Calculated properties

The reaction SiHCl3(g) → SiCl3* + H* (dissociative adsorption) at two bonded surface atoms (bare Si and bare Si) on hydrogen-passivated silicon (110) surface outside the reaction site (A = 1.25 nm² per surface cell) was studied in rev-vdW-DF2//r2SCAN+rVV10 (remark: not checked against measurements), where its adsorption energy before reaction (negative if bound) equals -0.38 eV and its reaction energy (from the separated reactants to the product) equals -2.10 eV.

An ordered monolayer of the thiol C10H5F17S (R-SH → RS* + H*, R = 1H,1H,2H,2H-perfluorodecyl, H* on a surface anion) on unmodified HfO2(001) in the monoclinic phase (surface density 2.53 molecules per nm², 2 in each cell) was studied in rev-vdW-DF2 (remark: this kind of calculation missed its lab check; such changes were mostly too negative), where its change in work function on coating (the step in the vacuum level, with no band bending) equals 0.01 eV.

A free-standing (111) slab, 0.5 nm thick, of TiSi2 (titanium disilicide) in Fddd (8-atomic-layer slab, Si termination on both sides, each truncated 0.28 Å above the underlying Si layer, axes chosen so that a < b < c) was studied in PBEsol on rescaled r2SCAN geometries (remark: partly reconstructed from the ideal cut), where its density of states at the Fermi level equals 0.492 states/(eV atom).

Slip by 1/2[1-10] on the (111) plane in AlSb (aluminium antimonide) in F-43m (on the shuffle plane, electron density n_e = 2×10²⁰ /cm³ (free carriers)) was studied in r2SCAN (remark: not checked against measurements), where its unstable stacking fault energy (also relaxed sideways) equals 869 mJ/m² and its fraction of the slip at the energy's maximum (also relaxed sideways) equals 0.5.

GaAuCa in Pnma (r²SCAN meta-GGA geometry, axes labelled c, a, b from longest to shortest) was studied in PBEsol, where its ballistic conductance per area (across the (111) plane) equals 0.422 ×10¹⁵ S/m².

NH3 adlayer on the Al-terminated θ-CuAl2(001) surface (in-plane cell area 1.46 nm²) was studied in harmonic free energies on RPBE//rev-vdW-DF2 (remark: not checked against measurements; rough, and ignores reactions), where its equilibrium coverage (200 °C, under 10 Pa of NH3) equals 0.0 per nm², its equilibrium coverage (300 °C, under 10 Pa of NH3) equals 0.0 per nm² and its equilibrium coverage (400 °C, under 10 Pa of NH3) equals 0.0 per nm².

Within scalar-relativistic r2SCAN, an isolated neutral P–Pb atom pair (lowest electronic state found, relative to the separated-atom limit) (remark: not checked against measurements) is found to have an interaction energy (0.3 Å apart) of 7294.8 eV, an interaction energy (0.35 Å apart) of 4932.2 eV, an interaction energy (0.4 Å apart) of 3444.1 eV, an interaction energy (0.45 Å apart) of 2457.6 eV, an interaction energy (0.5 Å apart) of 1793.1 eV and an interaction energy (0.6 Å apart) of 1018.8 eV.

The oxygen interstitial in Al3Ta (tantalum trialuminide) in I4/mmm (Al3Ti-type structure) was studied in RPBE + defect scattering theory (remark: not checked against measurements; only the initial slope, as a whole at.% may add far less; spin-orbit coupling would change it; another form has nearly the same energy), where its residual resistivity in the dilute limit (averaged over directions) equals 16.5 μΩ cm per at.%.

Within PBEsol, w-AlN:Sb with Sb at 16.7% of cation sites (zero stress, single Al40Sb8N48 SQS, monodomain state) (remark: not checked against measurements; the gap is narrow, which makes responses unsure) is found to have an elastic constant C11 of 293 GPa, an elastic constant C12 of 110 GPa, an elastic constant C13 of 95 GPa, an elastic constant C33 of 303 GPa and an elastic constant C44 of 83 GPa.

An In atom (with a share of the trapped electrons; neighbours O at 2.11, 2.13, 2.27 and 2.56 Å; nearest metal In at 2.94 Å; 3.6 Å from the defect) at interstitial H (charge -1; as a hydroxyl; nearest metals Zn at 2.2 Å, Ga at 2.2 Å, Ga at 2.6 Å, Zn at 2.8 Å and In at 3.1 Å) in amorphous InGaZnO4 was studied in LAK on r2SCAN geometries (remark: such values missed their lab check, which had only other elements; a learned potential made the glass; metals trap two of the electrons, and in HSE06 such forms are almost never as stable as charge +1; includes a lasting rearrangement of the glass), where its quadrupole coupling C_Q of ¹¹⁵In equals 325 MHz and its field-gradient asymmetry η equals 0.45.

Within PBE0-D3(BJ)/SMD//B3LYP-D4, the aqueous cleavage of the Si-O bond of Si(OH)2(O⁻)-OSiH3 (a cluster model of SiO2 in an alkali) by HF2⁻ (3 additional explicit H₂O, etchant at 1 mol L⁻¹, associative reaction path) (remark: this method missed its lab check; continuum solvation is poor at so high a charge) is found to have a Gibbs energy of the reactant complex relative to the separated reactants (25 °C) of -36.9 kJ/mol, a Gibbs energy of the first transition state relative to the separated reactants (Si-F forms, 25 °C) of 11.1 kJ/mol, a Gibbs energy of the intermediate relative to the separated reactants (adduct, 25 °C) of -4.4 kJ/mol, a Gibbs energy of the second transition state relative to the separated reactants (Si-O breaks, 25 °C) of 27.0 kJ/mol and a Gibbs energy of the product complex relative to the separated reactants (25 °C) of -23.5 kJ/mol.

an isolated pair of neutral Ti and Bi atoms (lowest electronic state found, the interaction energy over the bare nuclei's repulsion) was studied in scalar-relativistic r2SCAN (remark: not checked against measurements), where its screening function (0.3 Å apart) equals 0.117, its screening function (0.35 Å apart) equals 0.0911, its screening function (0.4 Å apart) equals 0.0714, its screening function (0.45 Å apart) equals 0.0569, its screening function (0.5 Å apart) equals 0.0462 and its screening function (0.6 Å apart) equals 0.0310.

Within DD-PBE0, an O vacancy holding one H in amorphous In-Zn oxide (In:Zn = 5:1) (12 sampled sites that can trap electrons, Fermi level at the conduction band minimum) (remark: a learned potential made the glass; not checked against measurements) is found to have a share of sites whose stable charge is +1 of 100 %.

Within rev-vdW-DF2, the dissociation of adsorbed PH into adsorbed H and P on Co/Si-terminated CoSi(100) (remark: not checked against measurements) is found to have a reaction energy (each species adsorbed separately) of -0.08 eV.

Within r2SCAN+rVV10, pseudomorphic Ag on bare θ-TaN(0001), ending in Ta is found to have a biaxial misfit strain (positive if stretched) (against its own fcc (111)) of 1.6 %.

Within PBEsol ΔSCF on r2SCAN geometries, the oxygen vacancy neighboring a sulfur dopant on an oxygen site in wurtzite zinc monoxide (charge +2, atom: O with 4 Zn at 1.90 to 2.07 Å, 3.2 Å from the defect) (remark: such values missed their lab check) is found to have a core-level O 1s binding-energy shift (relative to the perfect crystal) of 0.90 eV.

Within RPBE on rescaled r2SCAN geometries, the H-N pair (interstitial H and interstitial N) in Mo in Im-3m (108-site supercell, 3.03 Å apart, sharing 1 host neighbour, H beside 4 Mo, N beside 6 Mo) (remark: not checked against measurements; the interaction reaches far, so further shells and periodic images may matter) is found to have a binding energy (positive if they attract) of -0.086 eV.

Within transition-state theory on optB88-vdW//r2SCAN+rVV10, bis(ethylbenzene)molybdenum adsorbed on a full inhibitor layer of pyridine (bound by pyridine → C5H4N* + ½ H2; 4.7 per nm²) on bare W(110) (1.48 nm² cell, gas at 10 Pa) (remark: not checked against measurements; a structure isn't fully relaxed; with estimated vibrations) is found to have a log10 of the equilibrium fractional coverage by the intact molecule, ignoring reactions (250 °C) of -6.3.

Within r2SCAN + dilute-defect thermodynamics, a silicon-on-nickel antisite defect in Ni2Si (dinickel silicide) in Pnma (Wyckoff site of multiplicity 4 (.m.), energetically most favorable such form identified) (remark: not checked against measurements) is found to have an effective (Arrhenius) formation energy at 300 °C (stoichiometric crystal) of 2.47 eV, an effective (Arrhenius) formation energy at 300 °C (0.2 at.% excess Ni) of 3.34 eV and an effective (Arrhenius) formation energy at 300 °C (0.2 at.% excess Si) of -0.13 eV.

A Si dangling bond (backed by three Si, a centre of the Pb family) near the interface of Si(110) covered by nitrided SiO2 (d_int = 1.0 Å (in Si, from interface #2)) was studied in HSE06 (remark: one site in one model), where its net spin moment (charge state 0) equals 1 μB, its length of the Si atom's shortest bond, to Si (charge state 0) equals 2.325 Å, its intrinsic atomic orbital (IAO) charge of the Si atom (charge state 0) equals -0.08 e and its largest Hirshfeld spin of one atom, on Si (charge state 0) equals 0.56 μB.

Within HSE06, H interstitial in an amorphous In-Zn mixed oxide (In:Zn = 1:1 by moles of metal) (N = 162 atoms, sample 2) (remark: a learned potential made the glass; not checked against measurements; the RPA puts such levels lower in energy) is found to have a transition level below conduction band (+1/-1, between each charge's most stable site, counting only the hydride at -1) of -1.13 eV.

Within rev-vdW-DF2, Ta3P in P42/nbc (remark: not checked against measurements) is found to have a formation energy (from solid Ta and black phosphorus) of -0.6 eV per atom.

H2 adsorbed on wurtzite CoO(0001) with 5.7 bridging OH per nm² (a model of cobalt's native oxide) (1.40 nm² cell) was studied in r2SCAN+rVV10, where its shortest distance from the molecule's H to the surface's Co equals 2.86 Å and its net Bader charge of the adsorbed molecule equals -0.01 e.

Within HSE06, a silicon-on-nitrogen antisite defect in beta-trisilicon tetranitride in P63/m (charge +2, spin 1/2, on the N site with 3 Si at a mean 1.73 Å, about C1 symmetry, nucleus: N with 3 Si at 1.71 to 1.74 Å, 2.97 Å from the atom with the most spin) is found to have an isotropic ¹⁴N hyperfine coupling a of 12.2 MHz, an axial ¹⁴N hyperfine coupling b (A∥ = a + 2b) of 3.75 MHz, a quadrupole coupling eQVzz/h of ¹⁴N of -1.79 MHz, a field-gradient asymmetry η of 0.17, a net spin on the atom (in its Voronoi cell) of 0.070 electrons and a net s spin on the atom (in its PAW sphere) of 0.005 electrons.